Cr$_2$Rh$_2$N [R-3m, no. 166] was studied in r2SCAN+rVV10, where its net magnetization equals 0.00 Bohr magnetons per atom. Within r2SCAN+rVV10, Ba$_7$SrTi$_8$O$_{24}$ [I4mm, no. 107] is found to have a net magnetization of 0.00 Bohr magnetons per atom.